Task: estimate the r2SCAN result for AcN₂ (C2/c, monoclinic).
Answer: theoretical band gap with spin-orbit coupling 0.00 eV

Task: estimate the r2SCAN result for LaTaIr (P4/nmm, tetragonal).
Answer: theoretical band gap with spin-orbit coupling 0.00 eV

Q: What does HSE06 give for Ba₅PdAu₂O (Cmc2₁, orthorhombic)?
A: The theoretical band gap with spin-orbit coupling is 0.00 eV.

Task: estimate the r2SCAN result for Ag₃Au (Pmmm, orthorhombic).
Answer: theoretical band gap with spin-orbit coupling 0.00 eV

Task: estimate the r2SCAN result for CoPt₃Ge₄ (Pm, monoclinic).
Answer: theoretical band gap with spin-orbit coupling 0.00 eV

Task: estimate the r2SCAN+rVV10 result for AuIn2Te (R-3m).
Answer: theoretical band gap with spin-orbit coupling 0.00 eV

Task: estimate the r2SCAN result for Hf₃TaGa₂ (Fmm2, orthorhombic).
Answer: theoretical band gap with spin-orbit coupling 0.00 eV

Task: estimate the r2SCAN result for CaCo₄Sn₆ (I4̄2m, tetragonal).
Answer: theoretical band gap with spin-orbit coupling 0.00 eV

Task: estimate the r2SCAN result for Y₂IrAl₄Ge₂ (I4/mmm, tetragonal).
Answer: theoretical band gap with spin-orbit coupling 0.00 eV

Q: What does r2SCAN give for BaAg₆Sb₂ (P4/mmm, tetragonal)?
A: The theoretical band gap with spin-orbit coupling is 0.00 eV.

Q: What does r2SCAN+rVV10 give for LaAuSe (P4/nmm, tetragonal)?
A: The theoretical band gap with spin-orbit coupling is 0.00 eV.

Q: What does HSE06 give for NaHgSb (P6₃mc, hexagonal)?
A: The theoretical band gap with spin-orbit coupling is 0.00 eV.

Q: What does r2SCAN+rVV10 give for RbCuPuTeSe₂ (P2₁/m, monoclinic)?
A: The theoretical band gap with spin-orbit coupling is 0.00 eV.

Task: estimate the r2SCAN result for NaEuPd2Sn4 (Amm2).
Answer: theoretical band gap with spin-orbit coupling 0.00 eV

Q: What does r2SCAN give for W2Ni21B6 (Fm-3m)?
A: The theoretical band gap with spin-orbit coupling is 0.00 eV.

Task: estimate the r2SCAN result for CoPt₃ (Cmmm, orthorhombic).
Answer: theoretical band gap with spin-orbit coupling 0.00 eV